First-principles data

According to DFT-PBE, Pd3NiGe2Si2 [Pm] (-1.5% uniaxial strain along [100]) has a longest Ni–neighbour distance in the first coordination sphere of 2.473 Å and a mean transverse normal strain of 0.531 %.
According to DFT-PBE, orthorhombic NiGe (+1% uniaxial strain along [010]) has a longest Ni–neighbour distance in the first coordination sphere of 2.833 Å and a mean transverse normal strain of -0.352 %.
According to DFT-PBEsol, Co<sub>2</sub>PtNi intermetallic [Cmmm, no. 65] (-0.75% uniaxial strain along [001]) has a longest Ni–neighbour distance in the first coordination sphere of 2.561 Å and a mean transverse normal strain of 0.193 %.
At the DFT-PBE level, the strontium nickel oxide Sr<sub>3</sub>Ni<sub>2</sub>O<sub>5</sub> [Immm, no. 71] (+2.4% biaxial strain in the (100) plane) shows a longest Ni–neighbour distance in the first coordination sphere of 1.972 Å and a strain perpendicular to the (100) plane of -1.437 %.
At the DFT-PBEsol level, MnCoPdNi [Pmm2] (+0.75% biaxial strain in the (100) plane) shows a longest Ni–neighbour distance in the first coordination sphere of 2.699 Å and a strain perpendicular to the (100) plane of -0.446 %.
At the DFT-PBEsol level, ordered NiGe<sub>0.5</sub>Si<sub>0.5</sub> [Pmn2<sub>1</sub>, no. 31] (-2% biaxial strain in the (010) plane) shows a longest Ni–neighbour distance in the first coordination sphere of 2.934 Å and a strain perpendicular to the (010) plane of 2.454 %.
At the DFT-PBE level, the palladium nickel silicide PdNi<sub>3</sub>Si<sub>4</sub> [Pm, no. 6] (+1% uniaxial strain along [100]) shows a longest Ni–neighbour distance in the first coordination sphere of 2.798 Å and a mean transverse normal strain of -0.307 %.
According to rVV10, NiPS3 [C2/m] (-0.75% biaxial strain in the (001) plane) has a longest Ni–neighbour distance in the first coordination sphere of 2.458 Å and a strain perpendicular to the (001) plane of 0.365 %.